DFT results

Crystal  Symmetry  Case  Functional  Surface energy of the lowest termination of (100) [J/m²]
HfSnO₄  Cmmm  face: (1 0 0)  r²SCAN  1.17